At the r²SCAN on HSE06 geometries level, the complex formed by S on the N site and B on the Al site in wurtzite AlN [P6<sub>3</sub>mc] (charge 0, spin 1/2, about Cs symmetry, nucleus: Al with 4 N at 1.88 to 1.92 Å, 2.49 Å from the atom with the most spin, mean of 2 alike) (remark: this charge is never the stable one; the isotropic part lacks core polarization) shows an isotropic ²⁷Al HFCC of -11.4 MHz and a ²⁷Al anisotropic hyperfine constant b (A∥ = a + 2b) of 5.20 MHz.
According to RPBE//r²SCAN+rVV10, the reaction Hf* + 4 F* + 4 HI(g) → HfI4(g) + 4 HF(g) at the added Hf atom (originally bonded to 6 F) on HfF<sub>4</sub>(100) carrying one additional HfF<sub>4</sub> formula unit (surface unit cell of 1.52 nm²) (remark: r2SCAN+rVV10 missed its lab check on which materials etch) has an overall reaction energy, normalised to the number of atoms removed of 1.36 eV.
According to DFT-r2SCAN, an In atom (bonded to 5 O; to 6 O without the defect; 2.13 Å from the defect) at an O vacancy (charge +2; the missing O was bonded to 3 In; nearest metals In at 2.1 Å, In at 2.2 Å, In at 2.5 Å, In at 3.4 Å and In at 3.8 Å) in amorphous In<sub>2</sub>O<sub>3</sub> (remark: not checked against measurements; a learned potential made the glass; without the cell's charged background, about 0.2 eV higher per unit of positive charge; with the core hole its sign may differ) has an initial-state In 1s core-level shift (CLS) from the mean In binding energy in the defect-free film of -0.04 eV and a defect-induced initial-state shift in the In 1s binding energy of the same atom of 0.21 eV.
According to ωB97M-V/SMD//B3LYP-D4, the reaction in which H<sub>2</sub>O<sub>2</sub> oxidizes the Si-Si bond of the silicon model cluster Si(SiH<sub>3</sub>)F<sub>2</sub>-SiH<sub>3</sub> in water (extra explicit H2O: 2, etchant: 1 mol/L, reaction type: multistep oxidation) (remark: this method missed its lab check; in ωB97M-V/SMD it lies below a neighboring minimum, so is no barrier from that side) has a Gibbs free energy difference ΔG at 25 °C of transition state 1 (Si-O formation accompanied by H transfer) with respect to the sum of the isolated reactants of 38.6 kJ/mol.
At the G0W0@ωB97X-D3(BJ)//ωB97X-D3(BJ) level, gaseous Fe(CO)3(OH2) (name: aquatricarbonyliron) (remark: not checked against measurements) shows an E<sub>B</sub> of occupied level 13 (numbered from the HOMO, degenerate levels grouped) of 17.2 eV, an E<sub>B</sub> of occupied level 14 (numbered from the HOMO, degenerate levels grouped) of 18.1 eV, an E<sub>B</sub> of occupied level 15 (numbered from the HOMO, degenerate levels grouped) of 18.5 eV, an E<sub>B</sub> of occupied level 16 (numbered from the HOMO, degenerate levels grouped) of 21.0 eV and an E<sub>B</sub> of occupied level 17 (numbered from the HOMO, degenerate levels grouped) of 34.1 eV.
At the r²SCAN on HSE06 geometries level, the complex formed by Cu at an interstitial site and Ba on the Hf site in monoclinic HfO<sub>2</sub> (charge +1, spin 1, about C1 symmetry, nucleus: O with 1 Cu at 1.90 Å, 2 Hf at 2.02 to 2.14 Å and 1 Ba at 2.44 Å, 1.9 Å from the atom with the most spin) (remark: in a test radical the isotropic part was over 25% off the all-electron value) shows a ¹⁷O A<sub>iso</sub> of -21.3 MHz and a ¹⁷O anisotropic hfi parameter (A∥ − a)/2 of -8.61 MHz.
According to DFT-PBEsol, the band of the bend of OH bonded to Si (mixed with the Si-O stretch of OH bonded to Si; motion of the slab's own bonds; 4 modes per cell) at the reacting site before the step O-H* + MoOCl4 → O-MoOCl3* + HCl on α-cristobalite SiO<sub>2</sub>(101) slab bearing 4.9 single silanols (≡Si-OH) per square nanometer of surface (1.6 nm² supercell) (remark: such values missed their lab check in r2SCAN+rVV10) has an intensity-weighted average harmonic wavenumber of 992 1/cm.
At the DFT-HSE06 level, Sc on Mg's site in MgO [Fm-3m] (charge 0, spin 1/2, about D4h symmetry, nucleus: O with 6 Mg at 2.10 to 2.11 Å, 3.64 Å from the atom with the most spin, mean of 8 alike) shows a smallest-magnitude principal value of the ¹⁷O hyperfine tensor of 0.07 MHz, a ¹⁷O principal hyperfine coupling constant (middle by magnitude) of 0.13 MHz, a largest-magnitude principal value of the ¹⁷O hyperfine tensor of -0.64 MHz and a core correction A<sub>1c</sub> to the ¹⁷O Fermi-contact hyperfine coupling of 0.03 MHz.
According to DFT-r2SCAN, an In atom (bonded to 6 O; 3.55 Å from the defect) at interstitial H (charge -1; as a hydroxyl; nearest metals Zn at 2.5 Å, Zn at 2.5 Å, Ga at 2.6 Å, Ga at 2.6 Å and Ga at 2.9 Å) in non-crystalline In–Ga–Zn oxide with [In]:[Ga]:[Zn] = 1:2:1 (remark: not checked against measurements; a learned potential made the glass; metals trap two of the electrons, and in HSE06 such forms are almost never as stable as charge +1; includes a lasting rearrangement of the glass; without the cell's charged background, about 0.2 eV higher per unit of positive charge; with the core hole its sign may differ) has an initial-state In 1s core-level shift (CLS) from the mean In binding energy in the defect-free film of -0.25 eV and a defect-induced initial-state shift in the In 1s binding energy of the same atom of 0.09 eV.
At the optB86b-vdW on r²SCAN geometries level, dissolved Be in TiAl<sub>3</sub> [I4/mmm] (element-rich limits at μ<sub>i</sub> = μ<sub>i</sub>(pure element) or where a vacancy formation energy reaches zero, other compounds neglected) (remark: the same calculation in r2SCAN missed its lab check; this route is in doubt) shows an equilibrium E<sub>a</sub> for Al-vacancy-assisted diffusion from the ground-state site, Ti-rich of 2.87 eV and an equilibrium E<sub>a</sub> for Al-vacancy-assisted diffusion from the ground-state site, Al-rich of 3.40 eV.
At the DD-PBE0 level, V_O defect in amorphous In-Ga-Zn oxide, In/Ga/Zn = 2/1/1 (remark: a learned potential made the glass; not checked against measurements) shows a standard deviation over samples of the +2/0 transition level, between each charge's most stable site of 0.16 eV.
According to DFT-PBEsol, Sn-doped Pbcn HfO<sub>2</sub> (6.25 cat.% Sn) (on a (001) polar-phase template at 0% epitaxial strain, in its own energetically favored orientation, one Hf<sub>30</sub>Sn<sub>2</sub>O<sub>64</sub> quasirandom configuration) (remark: not checked against measurements) has an energy relative to the polar orthorhombic Pca2_1 film of 58.7 meV per formula unit.